DFT results

According to optB88-vdW, silicon substituting for gallium in GaAl2BAs4 in R3m, #160 (sublattice concentration 1/4) (remark: doubtful: it includes the strain energy of another functional's geometry) has an energy of substitution of 1.4 eV.

According to PET-OMat-S (machine-learned potential), nickel substituting for gallium (site 2 of 2) in β-Ga2Se3 (sublattice concentration 1/12) has an energy of substitution of 1.9 eV.

At the rMS-RPBEl level, zinc substituting for silicon in Hf3Si2 in P4/mbm, #127 (sublattice concentration 1/12) (remark: doubtful: it includes the strain energy of another functional's geometry) shows an energy of substitution of 1.5 eV.

At the DFT-LDA level, P substituting for Si (site 3 of 5) in GeSi5 in Cc (1 in 60) (remark: doubtful: it includes the strain energy of another functional's geometry) shows an energy of substitution of 0.1 eV.

At the hybrid DFT (HSE06) level, germanium substituting for phosphorus in LaCrP2O8 in P-3, #147 (sublattice concentration 1/6) shows an energy of substitution of 5.4 eV.

At the DFT (r2SCAN) level, selenium substituting for oxygen (site 3 of 4) in Ba2WO5 in Pnma, #62 (sublattice concentration 1/20) shows an energy of substitution of 3.9 eV.

According to r2SCAN+SOC, Zn substituting for Ge (4-fold site) in Sc2Ni4GaGe3 in P-4m2 (1 in 12) has an energy of substitution of 0.6 eV.

According to DFT (PBEsol), germanium substituting for bismuth (11-fold site) in a sheet of CuBi (sublattice concentration 1/16) (remark: doubtful) has an energy of substitution of 0.3 eV.

At the DFT (PBEsol) level, Sb substituting for Bi in Zr2BiAs in P63/mmc (1 in 8) shows an energy of substitution of -0.6 eV.

At the hybrid DFT (HSE06) level, indium substituting for aluminum (site 3 of 3) in Ba2Ag3Al4Sn in C222, #21 (sublattice concentration 1/12) shows an energy of substitution of -0.3 eV.

According to DFT (PBEsol), zinc substituting for silver in CaYAgCu in F-43m, #216 (sublattice concentration 1/8) has an energy of substitution of 0.0 eV.

At the OFR2 level, lanthanum substituting for yttrium in YFe2Ga2C in P4/mmm, #123 (sublattice concentration 1/4) (remark: doubtful: it includes the strain energy of another functional's geometry) shows an energy of substitution of 0.4 eV.

At the r2SCAN+SOC level, zinc substituting for aluminum in Ti3Al in I4/mmm, #139 (sublattice concentration 1/9) shows an energy of substitution of 0.6 eV.

According to DFT (r2SCAN), Ir substituting for Pt in Ca2PtSi in R3m (1 in 7) has an energy of substitution of 0.7 eV.

At the DFT (r2SCAN) level, N substituting for Se in Sn4SeTe3 in P2/c (1 in 4) (remark: doubtful: the cells may differ in a second way, such as a distortion that only some of them made, so their differences needn't come from the stated change) shows an energy of substitution of 2.1 eV.

At the PET-OMat-S (machine-learned potential) level, Cu substituting for Pd (5-fold site) in MgPd4Sn2 in R-3m (1 in 16) shows an energy of substitution of 1.0 eV.